First-principles data

formula & symmetry & case & measured & method & result \\
\hline
Ga4GeAs2Te & I-42m & temperature: 300, mass of: Te, mass: 77.2 & - & Boltzmann equation in r2SCAN+rVV10, with Te's mass set to 77.2 & Tr(κph)/3 at T = 300 K from the phonon Boltzmann equation at the r2SCAN level, with one atomic species assigned a different mass 19.04 W/m-K; largest eigenvalue of κ_lat (r2SCAN, phonon BTE, T = 300 K, one element's mass altered) 19.66 W/m-K; r2SCAN BTE phonon thermal conductivity κph in the direction of poorest heat conduction at 300 K, with one element assigned a different mass 17.81 W/m-K; ratio of κph along the most conductive direction to that along the least conductive at 300 K with one element assigned a different mass (Boltzmann transport, r²SCAN meta-GGA) 1.10; isotopically pure average lattice thermal conductivity at 300 K (r2SCAN, BTE, one element's mass changed) 19.52 W/m-K; mean relative phonon linewidth at 300 K (BTE, r2SCAN, one element's mass changed) 0.68 % \\
Al2SbP & I-42d & - & - & r2SCANh & mean atomic volume 24.4 Å^3/atom \\
In2CaO4 & Pnma & - & band gap = 3.2 eV (powder, approximate, RuO2-loaded photocatalyst) & HSE06 & calculated smallest direct gap 3.53 eV \\
PdNiSi2 & Pmc21 & - & - & r2SCAN & mean atomic volume 13.3 Å^3/atom \\
Ga3PdCa2 & Cm & - & - & r2SCAN & net magnetization 0.00 μB per atom \\
GaInS3 & Cmc21 & - & - & r2SCAN+rVV10 & direction-averaged CLTE at 300 K (full QHA with r2SCAN) 11.0 ppm/°C; proportion of the positive part of the thermal expansion coefficient α at 300 K cancelled by phonons with Grüneisen parameter γ < 0, from the r2SCAN functional 0.00 % \\
LiNbO3-type TiMgO3 & - & - & TiMgO3 (geikielite, R-3): density = 3.895 g/cm³ & r2SCAN & density ρ 3.92 g/cm³; energy above the lowest-energy combination of other phases 21 meV/atom; cohesive energy 6.20 eV atom⁻¹ \\
Be2SnGeP4 & I-4 & - & - & r2SCAN & κph,a (300 K, r2SCAN BTE) 41.50 W/m-K; κL along b at 300 K (r2SCAN, phonon BTE) 41.50 W/m-K; c-axis lattice thermal conductivity at 300 K from the Boltzmann transport equation with r2SCAN 35.71 W/m-K; phonon mean free path at 50% cumulative lattice thermal conductivity at 300 K (BTE, r2SCAN) 415.2 nm; mean κ_lat at 300 K with no phonon–isotope scattering (r2SCAN phonon BTE) 47.14 W/m-K; 4-phonon to total scattering rate ratio for heat-carrying modes (phonon BTE, r2SCAN, 300 K) 5.2 % \\
Sc2Se3 & Fddd & - & - & HSE06, on the structure from r2SCAN+rVV10, of the electrons alone, at long wavelengths & birefringence Δn calculated with HSE06 0.042; refractive index from the HSE06 hybrid functional 2.775 \\
BiLaSr2O6 & P21/c & - & - & HSE06 & calculated smallest direct gap 3.93 eV \\
V2NbC & C2/m & - & - & r2SCAN & shear modulus 88 GPa; tensile modulus 231 GPa \\
Zn2Te3O8 & C2/c & gap: HSE06, wavelength: 589, thickness: 500 & - & r2SCAN & calculated Kane energy at the minimum direct band gap 0.29 eV \\
inverse spinel SnZn2O4 & Imma & - & - & r2SCAN & mean atomic volume 11.6 Å^3/atom \\
Fe8Si & C2/m & (20-1) face & - & r2SCAN & surface energy γ 2.54 J m⁻² \\
Li2GeO3 & C2/c & - & - & r2SCAN & κph,a (300 K, r2SCAN BTE) 7.14 W/m-K; κL along b at 300 K (r2SCAN, phonon BTE) 7.36 W/m-K; c-axis lattice thermal conductivity at 300 K from the Boltzmann transport equation with r2SCAN 4.45 W/m-K; phonon mean free path at 50% cumulative lattice thermal conductivity at 300 K (BTE, r2SCAN) 20.6 nm; mean κ_lat at 300 K with no phonon–isotope scattering (r2SCAN phonon BTE) 6.37 W/m-K; 4-phonon to total scattering rate ratio for heat-carrying modes (phonon BTE, r2SCAN, 300 K) 13.6 % \\
Ga4Sb3P & I-42m & - & - & r2SCAN+rVV10 & ΔEf -0.25 eV atom⁻¹ \\